Computed values

compound, system, functional, remark, ground-state q_Bader(Cu) [e], q_Bader(Cu) with the core hole (hole charge included) [e], spread of initial-state Cu 2p3/2 binding-energy shifts over like sites (maximum minus minimum) [eV]
bare Cu(111) slab, "surface Cu atom (bonded to 9 Cu, and to Cd of the adsorbate; level with the adsorbate-free surface's top heavy atom; one of 3 alike) beside reacted CdMe2 (split into CH3Cd (on Cu) and CH3 (on Cu)), adsorbed at an areal density of 1.14/nm²", r2SCAN on r2SCAN+rVV10 geometries, other products may be lower, -0.07, 0.42, 0.16